Calculated properties

Nb₃Ru₅Ni₄ (Pmmm) ((100) plane strained biaxially by -3%, remaining dimensions unchanged) was studied in DFT-r2SCAN, where its average nearest-neighbor distance ⟨dNN⟩ equals 2.572 Å, its minimum distance from Nb to its nearest neighbors equals 2.554 Å and its longest Nb–X distance (X = first-shell neighbor) equals 2.657 Å.